First-principles data

* decomposition of surface-bound N₂H₄ to surface-bound NH₂NH and H on Mo(321) with 3.0 coadsorbed (CH₃)₃CN per nm², A = 1.67 nm²: rev-vdW-DF2 (remark: this method missed its lab check on clean surfaces' barriers; the layer rearranges into a lower form than its reference; the layer has a lower arrangement that the search missed; the search may have missed a lower arrangement of the layer) transition-state energy relative to the separately adsorbed products 1.72 eV
* subsurface interstitial O under the Ti(0001) surface, 1.9 O atoms/nm², most stable site 2.15 to 4.3 Å deep: rev-vdW-DF2 (remark: magnetic, but relaxed without spin) O vib. freq. (fixed host, min. of 3 modes) 459 cm^-1, middle of the three vibrational frequencies of O (host atoms fixed) 460 cm^-1, frequency ν of the stiffest of the three localized O modes with the host held fixed 483 cm^-1
* RuH(PF3) adsorbed on Ru/Si-terminated CsCl-type RuSi(110) precovered with 12.3 Si per nm², 0.97 nm² cell: optB88-vdW//rev-vdW-DF2 (remark: the same calculation in rev-vdW-DF2 missed its lab check on clean surfaces; the surface itself rearranges) E_form using solid Ru and HF, PH₃ and H₂ gases as references -3.31 eV, adsorption energy relative to that on the clean surface (positive = destabilized) -1.19 eV
* a-In–Ga–Zn–O with cation ratio In:Ga:Zn = 3:2:1, O atom (bonded to 2 In and 1 Zn; 3.96 Å from the defect) at an O vacancy holding one H (charge +1; as H on metal; the missing O was bonded to 1 In, 1 Ga and 2 Zn; nearest metals In at 2.0 Å, Zn at 2.1 Å, Zn at 2.3 Å, Ga at 2.5 Å and In at 3.6 Å): r²SCAN (remark: not checked against measurements; a learned potential made the glass; includes a lasting rearrangement of the glass; without the cell's charged background, about 0.2 eV higher per unit of positive charge; with the core hole its sign may differ) initial-state ΔBE(O 1s) vs. the O mean in the defect-free film -0.14 eV, O 1s binding energy shift in the initial-state approximation, relative to the same atom without the defect -0.05 eV
* W₂N (tungsten nitride) [I4₁/amd], Feᵢ center: r²SCAN Bader charge on Fe -0.83 e, μ(Fe) 0 μB, trace of the relaxation volume tensor 14.0 Å^3, minimum Fe-W distance 2.10 Å
* dehydrated amorphous SiO₂ with strained, exposed Si sites and 1.4 free OH/nm², C atom (bonded to H, 2 C and Co; one of 5 alike) of intact adsorbed CoCp(CO)2, areal coverage of 0.69 per square nanometer: PBEsol ΔSCF on r²SCAN+rVV10 geometries (remark: not checked against measurements; one small patch, and a learned potential made the glass; the surface is metastable, as it has a lower form; at best metastable, as a reacted form is lower) core-level C 1s binding-energy shift (relative to C bonded to H, 2 C and Co in gaseous CoCp(CO)2) 0.76 eV
* clean Ir(111), reaction CCTBA → CO* + C11H10Co2O5* (dissociative adsorption), surface supercell of 1.02 nm²: rev-vdW-DF2//r²SCAN+rVV10 (remark: not checked against measurements) adsorption energy before reaction, E(adsorbed) − E(separated) -0.58 eV, overall reaction energy, from the separated reactants to the product -2.87 eV
* bare (010) face of beta-Ga₂O₃, Cl atom (in Cl4Ta; bonded to Ta, and to Ga of the surface; Cl-Ta 2.40 Å, Cl-surface Ga 2.36 Å; one of 2 alike) of reacted TaCl5 (split into Cl4Ta (on Ga and O) and Cl (on Ga)), areal coverage of 0.73 per square nanometer: PBEsol ΔSCF on r²SCAN+rVV10 geometries (remark: its lab check passed, but had no case like this; the surface is metastable, as it has a lower form; other products may be lower) EB(Cl 2p3/2) (adsorbate-free surface E_vac = 0, calibrated to one experimental line) 205.47 eV
* interstitial H in amorphous In-W oxide (In:W = 14:1), 156-atom sample no. 3: HISS (remark: a learned potential made the glass; not checked against measurements) energy below the CB edge at which the formation energies of the most stable +1 site and the most stable -1 site cross (hydride only for charge -1) -0.88 eV, +1/-1 transition level depth below the conduction band edge, from the global-minimum site of each charge state -0.76 eV
* isolated Na adatom on a 1T-PtS₂ monolayer: GGA-PBEsol (remark: the same calculation in r2SCAN+rVV10 missed its lab check on barriers) adatom migration barrier for hopping in the most favourable direction 0.084 eV
* tetragonal SrTiO3 [I4/mcm], Ir on Ti's site, charge -1, atom: O with 1 Ti at 1.88 Å, 1 Ir at 2.01 Å and 4 Sr at 2.68 to 2.85 Å, 2.0 Å from the defect: r²SCAN ground-state partial charge on oxygen from Bader analysis -1.21 e, shift in the QTAIM atomic charge of O from its value in the defect-free crystal 0.10 e
* Ge–Si oxidation reaction between HO₂⁻ and the GeHF₂–SiH₃ molecular cluster model of SiGe in aqueous solution, 3 extra explicit H2O, [etchant] = 1 M, multistep oxidation pathway: PBE0-D3(BJ)/SMD//B3LYP-D4 (remark: this method missed its lab check; counts from a minimum that may not be reached; ωB97M-V's barriers for Ge and SiGe are far above those from measured etch rates) per-bond log10 TST rate (rate in s⁻¹) for 1 M etchant at T = 25 °C 2.4
* amorphous In-Ga-Zn oxide (In:Ga:Zn = 3:1:1), O atom (bonded to 4 In; 3.41 Å from the defect) at an O vacancy holding one H (charge -1; as H on metal; the missing O was bonded to 4 In; nearest metals In at 2.1 Å, In at 2.1 Å, In at 2.5 Å, In at 2.6 Å and In at 2.8 Å): r²SCAN (remark: not checked against measurements; a learned potential made the glass; it may ionize in a larger cell; metals trap two of the electrons, and in HSE06 such forms are almost never as stable as charge +1; without the cell's charged background, about 0.2 eV higher per unit of positive charge; with the core hole its sign may differ) initial-state ΔBE(O 1s) vs. the O mean in the defect-free film 0.34 eV, O 1s binding energy shift in the initial-state approximation, relative to the same atom without the defect 0.06 eV
* a-In–Ga–Zn–O with cation ratio In:Ga:Zn = 1:4:1, O atom (bonded to 3 Ga; 3.10 Å from the defect) (the lower in shift of 2 such) at interstitial H (charge -1; as H on metal; nearest metals Ga at 1.7 Å, Ga at 1.8 Å, Ga at 2.6 Å, Zn at 2.7 Å and In at 3.1 Å): r²SCAN (remark: not checked against measurements; a learned potential made the glass; usually not the lowest form at this charge; without the cell's charged background, about 0.2 eV higher per unit of positive charge; with the core hole its sign may differ) initial-state ΔBE(O 1s) vs. the O mean in the defect-free film 0.18 eV, O 1s binding energy shift in the initial-state approximation, relative to the same atom without the defect -0.04 eV
* dicobalt hexacarbonyl tert-butylacetylene adsorbed on bare Si(100), with buckled dimers (p(2×2)), non-dissociative adsorption, θ = 0.42 nm⁻²: rev-vdW-DF2//r²SCAN+rVV10 (remark: the same calculation in r2SCAN+rVV10 missed its lab check; partly dissociated, with a bond stretched by over 18%) E_slab+ads − E_slab − E_ads,free -3.19 eV
* additional Cl atom in a-Ta₅₀Si₂₀N₃₀, avg. over cells, lowest-energy site occupancy 1/2, equilibrium with Cl₂ (ideal gas): RPBE on rescaled r²SCAN geometries (remark: not checked against measurements; a site's energy may be too low, if the glass itself settled; a most stable site has a host atom moved to another place, and a lower one may have been missed; the glass itself settled at a site, which makes this unsure; a learned potential made the glass) base-10 logarithm of the gas pressure in bar at 25 °C 25.8, base-10 logarithm of the gas pressure in bar at 100 °C 22.5, base-10 logarithm of the gas pressure in bar at 400 °C 16.5
* amorphous-phase Ti₆₀C₁₅N₂₅, melt-quenched, static structure: r²SCAN + Kubo-Greenwood on PBEsol geometries (remark: this method missed its lab check on glasses; some light atoms bonded to each other; not fully relaxed; a learned potential made the glass) residual dc resistivity 234 uOhm cm
* hydroxylated monoclinic HfO2(-111), with 2.3 terminal OH and 2.3 bridging OH per nm², band of the Mo-Cl stretch of Cl bonded to Mo (mixed with the Hf-O stretch of O bonded to Hf and Mo; one mode per cell) at the reacting site before the step O-MoO2Cl* + H2O → O-MoO2(OH)* + HCl (earlier: MoO2Cl2 binds at O-H and loses Cl as HCl), 1.3 nm² cell: r²SCAN+rVV10 mean internuclear distance r of the bonds taking part in the stretch 2.270 Å, bond-parallel Cartesian force constant k∥ between the two bonded atoms 13.8 eV/Å², fraction of the band's vibrational character from the assigned motion 69 %
* HfZrO4 [Pc], Sc on Hf's site next to W on Hf's site, polar orthorhombic phase, Hf and Zr in alternate (001) planes, charge +1, atom: W with 7 O at 1.81 to 2.21 Å, part of the defect: r²SCAN ΔSCF (remark: such values missed their lab check, which had only other elements) W 4f binding energy minus that of tungsten substituting for hafnium in charge state +2 -0.18 eV, W 4f initial-state CLS vs. W_Hf (q = +2) -0.21 eV, final-state relaxation contribution to the W 4f BE shift (reference: W on the Hf sublattice at charge +2) 0.03 eV
* fourth intermediate in the aqueous cleavage of the Si-O bond of Si(OSiH3)F2-OSiH3 (a cluster model of SiO2) by OH⁻, 6 further explicit waters, etchant at 1 mol/L, associative path; at this point: adduct: B3LYP-D4/C-PCM Si-O bond distance (bond to the leaving group) 1.752 Å
* the gas-phase dissociative ionization e⁻ + Hf(OMe)3(OSiMe3) → Hf(OMe)3 + OSiMe3⁺ (rearranged) + 2 e⁻: B2GP-PLYP-D3(BJ)//ωB97X-D3(BJ) (remark: not checked against measurements) 0 K thermochemical threshold energy 12.01 eV
* polar orthorhombic (Pca21) ZrO2, (101) film at -3% biaxial strain, uniform polarization reversal with the polar and spacer layers swapping roles: r²SCAN+rVV10 mean anion–cation relative displacement 0.624 Å, average dynamical charge per anion along the switching path -1.99 e
* gaseous SeCl(OtBu), name: (tert-butoxo)chloroselenium: binary-encounter-Bethe (BEB) theory on Hartree-Fock orbitals with an ωB97M-V threshold (remark: this method missed its lab check) maximum total electron ionization cross section σ_max 18.3 Å²
* In-Ga-O in the amorphous phase (In:Ga at. ratio 1:5), O atom (bonded to 3 Ga; 3.26 Å from the defect) at an O vacancy (charge +2; the missing O was bonded to 1 In and 2 Ga; nearest metals In at 2.3 Å, Ga at 2.5 Å, Ga at 2.9 Å, Ga at 3.1 Å and Ga at 3.3 Å): r²SCAN (remark: such values missed their lab check; a learned potential made the glass; includes a lasting rearrangement of the glass) nuclear quadrupole coupling constant C_Q of ¹⁷O 6.70 MHz, ηQ 0.63
* clean Pt(111), surface Pt atom (bonded to 9 Pt, and to O of the adsorbate; level with the adsorbate-free surface's top heavy atom) beside intact adsorbed EtOH, areal coverage of 0.94 per square nanometer: RPBE ΔSCF on r²SCAN+rVV10 geometries Pt 4f7/2 binding energy (referenced to the Fermi level, calibrated to one measured line) 70.92 eV, ΔBE(Pt 4f7/2) vs. the substrate peak -0.14 eV
* a-In–Ga–Zn–O with cation ratio In:Ga:Zn = 1:3:2, O atom (bonded to 1 Ga and 3 Zn; 3.45 Å from the defect) at an O vacancy (charge +2; the missing O was bonded to 2 Ga and 1 Zn; nearest metals Ga at 2.0 Å, Zn at 2.2 Å, Ga at 2.2 Å, Ga at 2.9 Å and Ga at 2.9 Å): r²SCAN (remark: not checked against measurements; a learned potential made the glass; without the cell's charged background, about 0.2 eV higher per unit of positive charge; with the core hole its sign may differ) initial-state ΔBE(O 1s) vs. the O mean in the defect-free film -0.16 eV, O 1s binding energy shift in the initial-state approximation, relative to the same atom without the defect 0.20 eV
* N on Si's site near the interface of Si3N4 on Si(001), 4.3 Å into the Si from interface 1: r²SCAN (remark: one site in one model; a metastable level in HSE06; the same calculation in HSE06 missed its lab check) (0/-1) charge transition level above the Si VBM 0.62 eV
* isolated slab with 6 metal-atom layers built from bulk P21/c Hf₀.₅Zr₀.₅O₂ in the (001) orientation, Hf and Zr in alternate planes, 2×1 cell, bare, doped with 1 Ti for Hf per 53 Å² cell, dopants in the outermost cation layer at the face with the lower vacuum level before doping: r²SCAN+rVV10 (remark: not checked against measurements; includes a lasting rearrangement of the host; the k-mesh can miss a band edge) ionization energy of the face with the higher pre-doping vacuum level 7.59 eV, E_vac − E_VBM at the face with the lower vacuum level before doping 7.47 eV, electron affinity of the surface that had the higher vacuum level before doping 4.26 eV, electron affinity at the face with the lower vacuum level before doping 4.14 eV, calculated band gap Eg (counting any surface states) 3.33 eV
* the reaction HMe-amd* → Me-amd* + H* on Al/Ru-terminated RuAl(110), HMe-amd: N,N'-dimethylacetamidine, Me-amd: N,N'-dimethylacetamidinate: harmonic transition-state theory on RPBE//rev-vdW-DF2 200 °C forward rate constant, log10(k/s⁻¹) 9.5, 300 °C forward rate constant, log10(k/s⁻¹) 10.4, 400 °C forward rate constant, log10(k/s⁻¹) 11.0, log10 of the backward rate constant in site⁻¹ s⁻¹ at 300 °C and unit coverages 2.6, log10 of the reaction probability per incident gas molecule at 300 °C -6.4
* VN (vanadium nitride) [Fm3̄m], tensile axis ∥ [111], all other σij = 0: r²SCAN (remark: in r2SCAN the structure is unstable, or nearly so, even before it's strained) [11̄0] lateral strain at a longitudinal tensile strain of 30% -7.4 %, [11̄0] lateral strain at a longitudinal tensile strain of 32.5% -7.8 %, [11̄0] lateral strain at a longitudinal tensile strain of 35% -8.0 %, [11̄0] lateral strain at a longitudinal tensile strain of 37.5% -8.2 %, [11̄0] lateral strain at a longitudinal tensile strain of 40% -8.4 %, [11̄0] lateral strain at a longitudinal tensile strain of 42.5% -8.6 %
* hydroxylated wurtzite ZnO(0001), with 5.6 bridging OH per nm², N atom (in C8H24N4Ta; bonded to 2 C and Ta; N-C 1.45 Å, N-Ta 2.03 Å) of the adsorbed product of the step O-H* + Ta(NMe2)5 → O-Ta(NMe2)4* + HNMe2, coverage 0.92 per nm²: HSE06 ΔSCF on r²SCAN+rVV10 geometries (remark: not checked against measurements; the slab has an unscreened polarization field; the product may have lower forms) shift of the N 1s binding energy relative to N bonded to 2 C and Ta in gaseous Ta(NMe2)5, mean over 5 alike atoms -2.27 eV
* Os-Al compound Os₂Al₃ [I4/mmm], freestanding (110) thin film (t = 1.1 nm), number of atomic layers N = 5: RPBE on rescaled r²SCAN geometries density of states at the Fermi level 0.784 states/(eV atom)